Simulation summary

Task: estimate the LDA result for the neutral Ti vacancy (VTi) (site 1 of 2) in Pb3ZrTi2O9 (P4mm, no. 99) (30-atom simulation cell).
Answer: avg. 1NN radial relaxation around the defect (+ outward, − inward) 0.121 Å and largest displacement of a host atom 0.317 Å

Q: What does SCAN give for LiBiO3 (R-3c, no. 167)?
A: The calculated band gap is 0.87 eV.
When LiBiO3 (Pccn) is measured, the optical gap is 1.8 eV (diffuse reflectance).

Q: What does HSE03 give for a sheet of ZrSn2Se5S?
A: The CBM depth below vacuum is 5.51 eV.

Q: What does optB88-vdW give for the (100) surface of HfTiSi2 (Pmn21) (3.7 Å film)?
A: The DOS within ~0.2 eV of EF is 0.751 states/eV per atom.

Q: What does r²SCAN+D4 give for a freestanding sheet of CdCl2 (R-3m, no. 166) (thickness of 5 layers)?
A: The ionization potential is 8.29 eV.

Task: estimate the WC result for Si substituting for N in H4NF (P63mc) (1 in 6).
Answer: substitution energy E_sub 6.99 eV

Q: What does HSE06@PBE give for Sb2S3 (R-3m)?
A: The calculated band gap is 0.56 eV.
In experiments on Sb2S3 (orthorhombic, Pnma), the band gap is 1.72 eV (298 K, direct).

Task: estimate the PBE+D3(BJ) result for a CsCl-type CsI(110) slab (Pm-3m, no. 221) (film thickness 12.7 Å).
Answer: ionization potential 4.93 eV
Experiment gives CsI (Pm-3m) an ionisation energy of 6.4 eV (photoemission threshold).

Task: estimate the WC result for a (11-20) surface slab of ZrB2 (around 8 angstroms thick, outermost zirconium swapped out for titanium).
Answer: work function φ 4.45 eV

Q: What does PET-OMAD-S (machine-learned potential) give for the neutral Ti vacancy (VTi) in TiZrCN (R3m, no. 160) (28-atom supercell, referenced to the pure elements)?
A: The ΔEf is 6.43 eV.

Task: estimate the PBEsol result for a neutral Li interstitial (Li_i) in ferroelectric LiNbO3 (R3c, no. 161) (40-atom simulation cell).
Answer: calculated largest spacing between adjacent energy levels near the Fermi level 2.943 eV and calculated energy of the lowest unoccupied state relative to the highest occupied state 0.000 eV
When undoped LiNbO3 (R3c) is measured, the band gap is 4.0 eV (approximate value).

Q: What does PBE+D3(BJ) give for Sb substituting for Se (site 2 of 3) in TiSSe (P3m1) (16.7% Sb)?
A: The a-axis length is 3.399 Å, the lattice constant c is 17.58 Å, the avg. dopant–NN distance (3 neighbors) is 2.922 Å and the relative change in volume per atom is 1.265 %.